According to r2SCAN+SOC, Mg$_{3}$CdZr$_{4}$Zn$_{4}$ (space group I4mm, #107) has a density of states within about 0.4 eV of the Fermi level of 0.535 states/eV per atom and an energy of mixing from MgZrZn and CdZrZn in the P4/nmm structure of -15.69 meV/atom.

At the PBEsol level, Mn2Fe2N (space group P4/mmm) shows a density of states within about 0.4 eV of the Fermi level of 1.146 states/eV per atom, a spin polarisation near the Fermi level of 6.66 %, a largest spin moment on one atom of 2.733 μB and an energy of mixing from Mn4N and Fe4N in the Pm-3m structure of 23.15 meV/atom.

At the vdW-DF-cx level, ScTi5Ru2Al4 (space group I4mm) shows a density of states within about 0.4 eV of the Fermi level of 0.919 states/eV per atom.

According to MS-B86bl, TiNi$_{2}$Si$_{2}$ (space group Fmmm, #69) has a density of states within about 0.4 eV of the Fermi level of 0.663 states/eV per atom.